| Compound | Space group | Functional | Remark | ΔEf [eV per atom] |
|---|---|---|---|---|
| Sc2Ni2Ge | Immm | RPA@r²SCAN | - | -0.63 |
| In3AsSb2 | P-4m2 | DFT-PBEsol | - | -0.09 |
| B19 NbPt | - | mBEEF | - | -0.75 |
| AuInPd2 | P4mm | DFT-PBEsol | - | -0.29 |
| ZrPdSi | P-62m | r²SCAN+rVV10 | - | -1.01 |
| CdHg2Se3 | P3m1 | DFT-HSE06 | doubtful: it includes the strain energy of another functional's geometry | -0.45 |
| Au3AsSe4 | I-42m | rev-vdW-DF2 | doubtful: it includes the strain energy of another functional's geometry | 0.13 |
| Rb2TeF4Br2 | I4/mmm | MS2 | - | -2.01 |
| ZrAsSe | Immm | DFT (LDA) | - | -1.23 |
| Mo3Ru | P2/m | DFT-PBEsol | - | 0.12 |
| Pd2AuZn6 | P-62m | DFT-HSE06 | doubtful: it includes the strain energy of another functional's geometry | -0.37 |
| RuPtRhAl3 | Amm2 | PET-MAD-S 1.6 (machine-learned potential) | - | -0.75 |
| Au3Zn | Cmmm | optB88-vdW | - | -0.10 |
| Ir2CdGa | P4/mmm | DFT-PBEsol | - | -0.12 |
| K2CdPbO4 | P2/m | SevenNet-l3i5 (machine-learned potential) | - | -1.22 |
| BaTl2S2Se2 | Cccm | MACE-MPA-0 (machine-learned potential) | - | -0.75 |